Formula & Symmetry & Case & Theory & Result \\
\hline
GeSe$_{4}$Sn & I$\bar{4}$ & start: r²SCAN & G0W0@r2SCAN & minimum over k of E$_{c}$(k) − E$_{v}$(k) in r2SCAN-based G0W0 2.53 eV; difference between the direct and fundamental band gaps (G0W0 from r2SCAN) 0.00 eV \\
FGeLiO$_{2}$ & C2/m & - & r2SCAN+rVV10 & calculated minimum vertical gap between the valence and conduction bands 3.31 eV \\